DFT results

AgBiAsI [Pmc2_1, orthorhombic] / DFT (PBEsol) / density of states N(E) averaged over approximately EF ± 0.4 eV 0.345 states/eV per atom
TiSn3S8 [R-3m, rhombohedral], uniaxial strain ε = +1% along [11-20] / DFT-LDA / strain energy per atom 0.444 meV per atom / σ (uniaxial, tension positive) 0.656 GPa
TaC [P-6m2], on the lattice of TaN / DFT (PBEsol) / density of states N(E) averaged over approximately EF ± 0.2 eV 0.715 states/eV per atom / Fermi-surface average of vF 4.189 10⁵ m/s
In4AlN5 [R3m, rhombohedral] / PET-MAD-S 1.6 (machine-learned potential) / mean atomic volume 14.5 Å³/atom
HfNbCN [P-6m2, hexagonal] / PET-MAD-S 1.6 (machine-learned potential) / compression modulus 190 GPa
ZrPtSe4 [P2/c, monoclinic], under biaxial strain of -0.5% in the (100) plane / PET-MAD-S 1.6+D3(BJ) (machine-learned potential) / mean atomic volume 23.4 Å³/atom
HfZrSe4 [C2/m, monoclinic], shear strain of +4.5% between the [010] and [001] directions / PET-OMat-S+D3(BJ) (machine-learned potential) (remark: without LO-TO splitting) / highest optical phonon frequency at Γ 245 cm-1
CuIn2Al3O8 [Cm, monoclinic] / DFT (PBE) / mean atomic volume 11.4 Å³/atom